Computed values

clean GaAs(001)-β2(2×4), reaction 2 P (top layer) → P2(g) + a dimer vacancy (desorption of a group V dimer) at the two atoms of one dimer (bare P and bare P), the dimer is a top one, 2.55 nm² cell / ωB97M-V//r²SCAN+rVV10 (remark: not checked against measurements) / energy change of reaction, final state = separated products 3.00 eV